We ran r2SCAN+rVV10 on Ru(EtCp)2 adsorbed on Si0.5Ge0.5(100), with OH on each dimer's Si and H on its Ge, on alternate sides of the row (coverage 0.82 per nm², intact) (remark: not checked against measurements; one random arrangement of the alloy) and found that its electronic adsorption energy ΔE_ads, exothermic negative is -0.97 eV. When MeSH adsorbed on bare Rh(111) (coverage 1.01 per nm², intact) is calculated with vdW-DF2 (remark: the same calculation in r2SCAN+rVV10 missed its lab check; at best metastable, as a reacted form is lower in r2SCAN+rVV10), the electronic adsorption energy ΔE_ads, exothermic negative is -0.73 eV. When adsorbed InCl₃ on TMS-capped α-cristobalite SiO₂(101), 2.4 O-TMS/nm² and 2.4 OH/nm² (coverage 0.61 per nm², intact) is calculated with ωB97M-V//r2SCAN+rVV10 (remark: not checked against measurements; distant slab atoms move, so it may depend on the cell's size; one of several forms of this termination; counts from the monomer, though the vapour can be largely dimers), the electronic adsorption energy ΔE_ads, exothermic negative is -1.30 eV. When AlMe2Cl adsorbed on β-Si3N4(0001) with 6.0 Cl and 6.0 NH per nm² (coverage 0.67 per nm², intact) is calculated with RPBE-D3//r2SCAN+rVV10 (remark: not checked against measurements; counts from the monomer, though the vapour can be largely dimers; at best metastable, as a reacted form is lower in r2SCAN+rVV10), the electronic adsorption energy ΔE_ads, exothermic negative is -0.36 eV. When CoCp(CO)2 adsorbed on Si(100)-(2×1), with one NH2 and one H on each dimer, and every NH2 on the same side of the row (coverage 0.85 per nm², intact) is calculated with rev-vdW-DF2//r2SCAN+rVV10 (remark: not checked against measurements), the electronic adsorption energy ΔE_ads, exothermic negative is -0.54 eV. We ran r2SCAN+rVV10 in VASP on Si(nPr)Cl3 adsorbed on bare Mo(110) (coverage 0.89 per nm², intact) (remark: this method missed its lab check; at best metastable, as a reacted form is lower in r2SCAN+rVV10) and found that its electronic adsorption energy ΔE_ads, exothermic negative is -1.03 eV. When tBuOH adsorbed on bare TiN(100) (coverage 0.86 per nm², intact) is calculated with rev-vdW-DF2 (remark: the same calculation in r2SCAN+rVV10 missed its lab check), the electronic adsorption energy ΔE_ads, exothermic negative is -0.82 eV. When HI adsorbed on Ru/Si-terminated CsCl-type RuSi(110) is calculated with rev-vdW-DF2 (remark: this method missed its lab check), the adsorbate binding energy (negative = attractive) is -0.56 eV.